Simulation summary

Q: What does rVV10 give for a two-dimensional structure of 1T-tantalum disulfide (space group P-3m1) (3-layer-thick film)?
A: The energy of cleavage is 0.49 J/m².

Task: estimate the PBEsol result for Mg4S2TeSe (space group Pm).
Answer: E_form -1.19 eV/atom

Task: estimate the rev-vdW-DF2 result for neutral W on the Te site (W_Te) (next to 3 W) in NbWTe4 (space group P-6m2) (24 atoms/cell).
Answer: average displacement of first-nearest-neighbor atoms away from the defect site -0.280 angstrom and maximum change in position of a host atom 0.285 angstrom

Q: What does PBEsol give for RuRh2 (space group P-3m1)?
A: The cell length a is 2.666 angstrom, the unit cell dimension c is 6.550 angstrom, the ρ is 12.64 g cm⁻³, the mean nearest-neighbour distance is 2.646 angstrom and the mean interatomic distance between rhodium and its 12 nearest neighbouring atoms is 2.675 angstrom.